According to r2SCAN meta-GGA, orthorhombic Sc$_2$MnFeGe$_2$ (scandium manganese iron germanide) in Ibam has a modulus of elasticity in shear of 69.0 GPa, a Young's modulus of 167 GPa, a Poisson's ratio σ of 0.21, a theoretical density of 5.62 g/cm3, a hydrostatic bulk modulus of 95.9 GPa and a universal anisotropy index (5G_V/G$_R$ + K$_V$/K$_R$ − 6) of 0.41.

According to r2SCAN shifted to the HSE06 gap, Ti2SnO6 in P-31m has a refractive index for 589 nm light polarised normal to the c axis of 2.40 and a refractive index for 589 nm light polarised parallel to the c-axis of 2.24.

According to r2SCAN + SOC, pyrite-type SnN$_2$ has a VB spin splitting of 0.00 meV, a linear-in-k valence-band spin-splitting parameter of 0.00 eV Å, a spin-splitting energy ΔE (CB) of 0.00 meV and a coefficient α of the linear-in-k spin splitting in the conduction band of 0.00 eV Å.

At the r2SCAN meta-GGA level, tetragonal CaSrSbF$_2$ in I4mm shows a L* (CIELAB colour) of 81, a CIE 1976 a* coordinate of -13, a colour coordinate b* of 63 and a C*$_{ab}$ of 65.

At the r2SCAN+rVV10 level, rhombohedral SiAs$_2$Te$_4$ in R-3m shows a wavelength of the reflectance dip of 690 nm and a minimum reflectance of the dip of 68 %.

At the r2SCAN+rVV10 level, orthorhombic K$_4$As$_3$ (potassium arsenide) in Cmcm shows an atomic volume of 32.2 A^3/atom.

According to r2SCAN meta-GGA, orthorhombic Fe-Ni-Pt compound FeNi$_3$Pt$_2$ in Fmmm has a Fermi-level density of states of 0.96 per eV per atom.

According to r2SCAN+rVV10, Mg3In2Cl8 in C2/m has an electron effective mass m* of 2.10 m_e.

According to HSE06 hybrid DFT, orthorhombic AlAgTeSe in I2$_1$2$_1$2$_1$ has a theoretical lowest direct bandgap of 2.07 eV, a theoretical band-gap energy (incl. SOC) of 1.89 eV and a theoretical direct band gap with SOC of 1.89 eV.

At the r2SCAN+U level, triclinic Sr$_2$CoIrO$_6$ (strontium cobalt iridium oxide) in P-1 shows a theoretical density of 7.04 g/cm3.

According to r2SCAN meta-GGA, orthorhombic V-Mo-Rh compound VMo$_2$Rh$_3$ in Cmmm has a V 3d projected DOS at the Fermi level (states/eV per V atom) of 0.98, a Mo 4d projected DOS at the Fermi level (states/eV per Mo atom) of 0.67 and a Rh 4d projected DOS at the Fermi level (states/eV per Rh atom) of 0.35.

According to r2SCAN+U, cubic Ra$_2$MnNpO$_6$ (radium manganese neptunium oxide) in Fm-3m has an energy above the ground-state hull of 0.0 meV per atom and a theoretical density of 8.99 g/cm3.

At the r2SCAN+rVV10 level, triclinic C$_{17}$H$_{13}$NO$_5$ in P-1 shows an electron effective mass m* along a direction tilted 30° from the reciprocal axis b* of 10 m_e and an electron effective mass along an axis tilted 5 degrees from [011] of 21 m_e.

At the r2SCAN+rVV10 level, orthorhombic C$_8$H$_9$ClO$_2$ in Pnma shows a mean Bader basin volume V$_{Bader}$ of C of 9.4 Å³, a mean Bader basin volume V$_{Bader}$ of H of 6.1 Å³, a mean Bader basin volume V$_{Bader}$ of O of 14.1 Å³ and a mean Bader basin volume V$_{Bader}$ of Cl of 28.9 Å³.

At the r2SCAN meta-GGA level, CaAuGe in Imm2 shows an interband ε$_2$ at 3 eV of 18 and an interband ε$_2$ at 5 eV of 6.2.

According to r2SCAN shifted to the HSE06 gap, tetragonal LiNd$_5$S$_8$ (lithium neodymium sulfide) in I-4 has a refractive index for 589 nm light polarised normal to the c axis of 2.82 and a refractive index for 589 nm light polarised parallel to the c-axis of 2.85.

At the r2SCAN+rVV10 level, K5AuO2 in Cmcm shows an oxygen electric field gradient (V$_{zz}$) of -1.19 ×10²¹ V/m², a (V$_{xx}$ − V$_{yy}$)/V$_{zz}$ at the O site of 0.53, a magnitude of e²qQ/h at the O site of 0.739 MHz and a highest-frequency O NQR line of 0.211 MHz.

At the r2SCAN shifted to the HSE06 gap level, monoclinic NaPmS$_2$O$_8$ in P2$_1$/m shows a refractive index along the b axis at 589 nm of 1.62, a principal refractive index at 589 nm (35° from a) of 1.62 and a n(589 nm) at 42° from c of 1.68.

At the r2SCAN+rVV10 level, monoclinic C$_7$H$_{10}$Cl$_2$F$_6$N$_3$O$_4$P$_3$ in P2$_1$ shows a nearest-neighbour bond length d(C–H) of 1.08 Å, a nearest-neighbour bond length d(C–F) of 1.35 Å, a nearest-neighbour bond length d(C–O) of 1.43 Å, a nearest-neighbour bond length d(P–N) of 1.57 Å, a nearest-neighbour bond length d(P–O) of 1.57 Å and a nearest-neighbour bond length d(P–Cl) of 2.01 Å.

At the r2SCAN+U level, rhombohedral LiVF$_3$ (lithium vanadium fluoride) in R3c shows an electron eff. mass (ab plane) of 0.62 m_e and a c-axis electron effective mass of 0.60 m_e.

According to r2SCAN meta-GGA, Sr4Cu in Pm-3m has an interband ε$_2$ at 3 eV of 2.8 and an interband ε$_2$ at 5 eV of 1.8.

At the r2SCAN meta-GGA level, monoclinic La-In-Ga compound La$_3$In$_2$Ga$_4$ in C2/m shows a La 5d electron count per atom (filled states) of 2.0, a centre of gravity of the occupied La 5d states with respect to the Fermi energy of -1.70 eV, a La 4f electron count per atom (filled states) of 0.1, a centre of gravity of the occupied La 4f states with respect to the Fermi energy of -1.35 eV, an In 5s electron count per atom (filled states) of 1.0 and a centre of gravity of the occupied In 5s states with respect to the Fermi energy of -6.04 eV.

At the r2SCAN meta-GGA level, monoclinic K$_2$Dy$_4$Cu$_4$S$_9$ (potassium dysprosium copper sulfide) in C2/m shows an n-type DOS effective mass of 1.2 m_e, a 300 K effective density of conduction-band states N$_C$ of 3.4e+19 per cm³, a ΔE to next CB of 0.70 eV, a hole effective mass m$_h$* of 1.1 m_e, a valence band DOS mass of 1.3 m_e and a valence band effective density of states N$_v$ at 300 K of 3.7e+19 per cm³.

According to r2SCAN meta-GGA, monoclinic Mg-Ga-Al compound Mg$_3$Ga$_4$Al$_7$ in C2/m has a formation energy per atom of -0.01 eV per atom.

At the r2SCAN meta-GGA level, tetragonal Nb-Rh-Pt-Cu compound NbRhPtCu in I-4m2 shows a Nb 4d projected DOS at the Fermi level (states/eV per Nb atom) of 0.63, a Rh 4d projected DOS at the Fermi level (states/eV per Rh atom) of 0.35, a Pt 5d projected DOS at the Fermi level (states/eV per Pt atom) of 0.19 and a Cu 3d projected DOS at the Fermi level (states/eV per Cu atom) of 0.12.

At the r2SCAN meta-GGA level, monoclinic NaMgIrH$_4$ (sodium magnesium iridium hydride) in P2$_1$/m shows a theoretical direct band gap with SOC of 1.96 eV.

At the r2SCAN+rVV10 level, rhombohedral RbTmS$_2$ (rubidium thulium sulfide) in R-3m shows an n-type DOS effective mass of 1.3 m_e, a 300 K effective density of conduction-band states N$_C$ of 3.7e+19 per cm³, a ΔE to next CB of 2.56 eV, a hole effective mass m$_h$* of 0.85 m_e, a valence band DOS mass of 1.7 m_e and a valence band effective density of states N$_v$ at 300 K of 5.8e+19 per cm³.

At the r2SCAN meta-GGA level, Zn5GaAl6 in P2/m shows an unscreened Drude plasma energy of 11.07 eV, a minimum Drude plasma frequency over polarization directions of 10.89 eV, a lowest plasmon energy ħω_pl of 14.73 eV, a negative of the ratio of the real to the imaginary part of the permittivity at 633 nm of 0.67, a fraction of incident sunlight absorbed by an opaque specimen of 12 % and a daylight transmission at 10 nm thickness of 8 %.

At the r2SCAN+U level, rhombohedral Bi$_2$CuFeO$_6$ (bismuth copper iron oxide) in R3 shows a Cu spin moment magnitude (with SOC) of 0.91 Bohr magnetons, a Fe spin moment magnitude (with SOC) of 3.78 Bohr magnetons and a total spin magnetic moment with spin-orbit coupling of 2.99 μB per formula unit.

At the r2SCAN+U level, tetragonal La$_2$Ni$_2$O$_5$ (lanthanum nickel oxide) in P4$_2$/m shows an electron effective mass m* of 2.60 m_e.

According to r2SCAN meta-GGA, tetragonal Sc-Co-In compound Sc$_5$CoIn$_4$ in P4/mmm has a Sc 3d electron count per atom (filled states) of 1.9, a centre of gravity of the occupied Sc 3d states with respect to the Fermi energy of -1.63 eV, a Co 3d electron count per atom (filled states) of 7.8, a centre of gravity of the occupied Co 3d states with respect to the Fermi energy of -2.31 eV, an In 5s electron count per atom (filled states) of 1.2 and a centre of gravity of the occupied In 5s states with respect to the Fermi energy of -5.97 eV.

At the r2SCAN meta-GGA level, tetragonal La-Pd-Ag-Al compound La$_2$Pd$_3$AgAl$_4$ in P-4m2 shows an ε$_1$ at 633 nm of -9.2 and an optical dielectric constant (imaginary part, 633 nm) of 12.